r2SCAN+rVV10 gives the reaction Hf-O + HCl → Hf-Cl + H-O of one molecule with one Hf-O bond in amorphous HfSiO4 (at one 2.16 Å bond picked as typical, with the attacked Hf bonded to 7 O, and the leaving O to 1 Si and 2 Hf at angles of 91° and 137° to the bond, in the product) (remark: a learned potential made the glass; the attacked bond doesn't fully break) a net charge on the attacked Hf by Bader partitioning of 2.62 e, a net atomic charge of the leaving O from Bader analysis of -1.46 e, a Bader charge on the Cl atom of the molecule of -0.64 e and a Bader effective charge of the H atom that undergoes transfer of 0.61 e.
r2SCAN+rVV10 predicts that the reaction Hf-O + HF → Hf-F + H-O of one molecule with one Hf-O bond in amorphous HfO2 (at one 2.08 Å bond picked for a low transition state, with the attacked Hf bonded to 6 O, and the leaving O to 3 Hf at angles of 106° and 147° to the bond, in the product) (remark: a learned potential made the glass; other bonds change too; the molecule falls apart with no barrier; the attacked bond doesn't fully break) has a net charge on the attacked Hf by Bader partitioning of 2.69 e, a net atomic charge of the leaving O from Bader analysis of -1.33 e, a Bader charge on the F atom of the molecule of -0.75 e and a Bader effective charge of the H atom that undergoes transfer of 0.64 e.